r2SCAN with HSE06 band edges predicts that a Dy vacancy (V_Dy) in DyPS4 in I41/acd (position 8a, x/a = 0, y/b = 0.25, z/c = 0.38) (remark: further charges may be stable; 4f levels left out) has a (+/-) thermodynamic transition level above the valence band edge of 1.18 eV, a (+/-) thermodynamic transition level below the conduction band edge of 2.03 eV, a (-/2-) thermodynamic transition level above the valence band edge of 1.47 eV, a (-/2-) thermodynamic transition level below the conduction band edge of 1.74 eV, a (2-/3-) thermodynamic transition level above the valence band edge of 1.53 eV and a (2-/3-) thermodynamic transition level below the conduction band edge of 1.68 eV. r2SCAN with HSE06 band edges predicts that O vacancy in AlVO4 in P-1 (site 2i at 0.16 0.37 0.67) (remark: further charges may be stable) has a (2+/+) thermodynamic transition level above the valence band edge of 2.10 eV, a (2+/+) thermodynamic transition level below the conduction band edge of 2.62 eV, a (+/0) thermodynamic transition level above the valence band edge of 3.54 eV and a (+/0) thermodynamic transition level below the conduction band edge of 1.17 eV. r2SCAN with HSE06 band edges predicts that Zn-site Al (Al_Zn) in magnesium zinc selenide MgZn2Se3 in Cc (position 4a, x/a = 0.0, y/b = 0.42, z/c = 0.0) has a (+/0) thermodynamic transition level above the valence band edge of 2.75 eV and a (+/0) thermodynamic transition level below the conduction band edge of 0.03 eV. r2SCAN with HSE06 band edges gives a Cu interstitial defect (Cu_i) in carbon in Fd-3m a zero-phonon energy for hole capture at a centre of charge 0 of 3.31 eV, a relaxation energy for hole capture in charge state 0 of 0.33 eV, a mean phonon energy ħω for hole capture at q = 0 of 85 meV, a classical hole capture barrier (q = 0) of 6.66 eV, an emission peak energy for radiative hole capture in charge state 0 of 2.98 eV and an emission FWHM at room temperature for hole capture in charge state 0 of 0.41 eV. r2SCAN with HSE06 band edges gives interstitial O in YBS3O12 in C2/c an emission FWHM at room temperature for hole capture in charge state -2 of 0.81 eV. r2SCAN with HSE06 band edges gives a native O interstitial (O_i) in yttrium cobalt oxide YCo3O6 in C2/m (remark: further charges may be stable) a (0/-) thermodynamic transition level above the valence band edge of 2.09 eV, a (0/-) thermodynamic transition level below the conduction band edge of 2.08 eV, a (-/2-) thermodynamic transition level above the valence band edge of 2.69 eV and a (-/2-) thermodynamic transition level below the conduction band edge of 1.48 eV. r²SCAN gives a random solid solution of Zr3.75Y1.25Ge3 in P63/mcm a mixing energy of 53.3 meV atom⁻¹, a ΔH_mix/[x(1 − x)] of 0.455 eV per shared site, a net spin magnetic moment per atom of 0.00 μ_B/atom, a density of 6.64 g/cm3 and a (V − V_Vegard)/V_Vegard of -0.6 %. HSE gives P-site Ge (Ge_P) in strontium phosphide SrP3 in C2/m (site multiplicity 4, Wyckoff letter i, coordinates 0.42, 0, 0.13) a (0/-) thermodynamic transition level above the valence band edge of 0.04 eV and a (0/-) thermodynamic transition level below the conduction band edge of 0.93 eV. r²SCAN gives a (101) slab of lanthanum manganese cobalt germanide LaMnCoGe2 in I-4m2 (Ge-terminated, with Co beneath) a vacuum work function of 4.58 eV. r2SCAN with HSE06 band edges predicts that rhodium(III) fluoride in R-3c has an EC − EF at the n-type dopability limit of -0.73 eV. r²SCAN gives the strontium yttrate (100) surface in Cmcm (SrY2O4-terminated, with SrY2O4 beneath) a theoretical forbidden gap width at the crystal surface of 3.27 eV. HSE gives the potassium hydrogen phosphoramidate (001) surface in P21/c (K-terminated, with O beneath, from the bulk band edges) an EA of -0.12 eV. r²SCAN gives the half-Heusler MnAuSb (111) surface (Mn-terminated, with Au beneath and, on the other side, Sb-terminated, with Au beneath) an average surface energy of the two slab faces of 0.80 J m-2 and a mean tensile surface stress averaged over in-plane directions of 1.0 N/m. r2SCAN+rVV10 predicts that the Ag2HgSnTe2Se2 (001) surface in Fmm2 (terminated by a half-occupied layer of Ag, with 2 Se beneath) has a vacuum work function of 5.20 eV. r2SCAN with HSE06 band edges predicts that Ge-site Al (Al_Ge) in clinopyroxene CaZnGe2O6 in C2/c (remark: further charges may be stable) has a PL band width W(300 K) for electron capture by the 0 state of 0.67 eV. r²SCAN predicts that the fcc elemental silver (110) surface (terminated by a half-occupied layer of Ag, with Ag beneath) has a mean tensile surface stress (τ11 + τ22)/2 of 1.0 N/m.